Computed values

According to DFT-r2SCAN, the (211) facet of hafnium iron arsenide HfFe4As2 (P42/mnm, no. 136) has a surface energy γ of 1.15 J/m^2. According to r2SCAN+rVV10, the alpha-Li3BO3(100) surface has a surface energy γ of 0.73 J/m^2.